Calculated properties

The recoil ejection of Se from the surface of two-dimensional WSe₂ monolayer (one trajectory, outermost Se atom with 3 Se-W bonds to the surface given 7.022 eV at 50° from the outward surface normal, random unshadowed azimuth, cell area 1.51 nm², T = 0 K) was studied in r2SCAN molecular dynamics, where its kinetic energy of the Se along the normal (at 271.16 fs) equals 0.36 eV.